| Formula | Case | Theory | Remark | ω_harm (lowest mode of the band) [cm-1] | Upper end of the band's harmonic frequency range [cm-1] |
|---|---|---|---|---|---|
| α-cristobalite SiO2(101) surface with 4.9 single silanol groups per nm² | band of the rock of NH2 bonded to Hf (mixed with the Hf-N stretch of NH2 bonded to Hf; 2 modes per cell) at the reacting site after the step O-HfBr3* + NH3 → O-HfBr2(NH2)* + HBr (earlier: HfBr4 binds at O-H and loses Br as HBr), simulation cell of 1.6 nm² | r2SCAN+rVV10 | such values missed their lab check in r2SCAN+rVV10; the product may have lower forms; less sure, as it couples to atoms that were held | 589 | 600 |